{"compound": "CaFeO3", "space_group": "Pm-3m", "system": "with the lattice vectors of BaFeO3", "method": "r²SCAN", "remark": "doubtful", "spin polarization around the Fermi energy [%]": 65.52}
{"compound": "Cd6S2SeTe3", "space_group": "P3m1", "method": "r²SCAN", "hole effective mass (harmonic mean over directions) [m_0]": 0.263}
{"compound": "MgHg2ZnTeS3", "space_group": "Cm", "method": "r²SCAN", "hole effective mass (harmonic mean over directions) [m_0]": 0.285, "highest Γ-point phonon frequency of the simulation cell [1/cm]": 334.9, "ΔH_mix relative to MgHg2ZnS4 (I-42m) and MgHg2ZnTe4 (I-42m) [meV per atom]": 23.56}
{"compound": "WTe2", "space_group": "P-6m2", "method": "CAM-B3LYP", "theoretical direct gap E_g,dir [eV]": 3.615}
{"compound": "K2PbSnBi2", "space_group": "P3m1", "method": "PET-OMat-S (machine-learned potential)", "polycrystalline shear modulus in the Voigt-Reuss-Hill approximation [GPa]": 9.88, "aggregate Young's modulus Y (VRH) [GPa]": 25.07, "c11 [GPa]": 34.28, "c12 [GPa]": 12.98, "c13 [GPa]": 11.15, "c33 [GPa]": 25.45}
{"compound": "Au2Al", "space_group": "P2_1/m", "method": "PET-OMAD-S (machine-learned potential)", "V/N [Å^3/atom]": 16.7}
{"compound": "high-pressure clinoenstatite (MgSiO3)", "space_group": "C2/c", "system": "-2.25% biaxial strain in the (001) plane", "method": "HSE06", "theoretical electronic band gap [eV]": 6.72, "experiment": "unstrained MgSiO3 (enstatite, Pbca): band gap 8.8 eV (300 K, normal-incidence specular reflectance)"}
{"compound": "Ti4CN3", "space_group": "Pmmm", "system": "with the lattice vectors of Zr4CN3", "method": "r2SCAN+SOC", "DOS within ~0.2 eV of E_F [states/eV per atom]": 0.546}